DFT results

Zn3InGaO6 (R3m) by DFT-r2SCAN => highest polar longitudinal frequency 639 cm-1
LiGaCl3 (Pnma) by DFT-r2SCAN => highest polar longitudinal frequency 367 cm-1
CoInGa$_{2}$O$_{6}$ (C2/c) by r²SCAN+U and HSE06 => highest polar longitudinal frequency 768 cm-1
La2B8O15 (P2/c) by DFT-r2SCAN => highest polar longitudinal frequency 1345 cm-1
K2ReF8 (Pnma) by r²SCAN and HSE06 => highest polar longitudinal frequency 649 cm-1
Mo$_{3}$Se$_{4}$S$_{2}$ (P3m1) by r²SCAN and r²SCAN+rVV10 => highest polar longitudinal frequency 458 cm-1
Y2Cr3O12 (Fddd) by DFT-r2SCAN => highest polar longitudinal frequency 1041 cm-1
K2PdF6 (P-3m1) by DFT-r2SCAN => highest polar longitudinal frequency 634 cm-1
Hf2Pt2GaSb (I-42d) by DFT-r2SCAN => highest polar longitudinal frequency 202 cm-1
GaV$_{3}$O$_{9}$ (C2/c) by DFT-r2SCAN => highest polar longitudinal frequency 1054 cm-1
Ca10V6O25 (P-6) by DFT-r2SCAN (remark: has imaginary modes) => highest polar longitudinal frequency 934 cm-1
TiMoTe3F (P3m1) by r²SCAN+rVV10 and HSE06 => highest polar longitudinal frequency 406 cm-1